1. clean (0001) facet of Ru, tricarbonyl(1,3-cyclohexadiene)ruthenium adsorbed on a full inhibitor layer of butanal (bound by butanal → C4H7O* + ½ H2; 3.8 per nm²), less one molecule per cell,, 1.57 nm² supercell, gas pressure 10 Pa: transition-state theory on rev-vdW-DF2//r²SCAN+rVV10 (remark: not checked against measurements; it binds more strongly between the inhibitors; the inhibitors move aside, over an unknown barrier; with estimated vibrations) log₁₀ of the equilibrium fractional surface coverage of the undissociated molecule at 250 °C, reactions excluded -11.7